Calculated properties

According to DFT (PBE), SnIrLi<sub>2</sub> (#216) has a cell volume per atom of 16 Å3/atom. According to PBE+U, MnPoF<sub>6</sub> (#225) has a cell volume per atom of 20 Å3/atom. At the r2SCAN+U level, CoNiLa<sub>2</sub>O<sub>6</sub> (#2) shows a cell volume per atom of 12 Å3/atom. According to HSE06+D3, Ga<sub>4</sub>SiAs<sub>2</sub>S (#121) has a cell volume per atom of 22 Å3/atom.